Calculated properties

[ωB97M-V/SMD//B3LYP-D4 with no outer waters] [Fe(H2O)6]³⁺(aq), octahedral, spin multiplicity 6: min. Fe–O(aqua) Wiberg bond order (WBO) = 0.26, maximum Fe–OH₂ Wiberg bond index = 0.27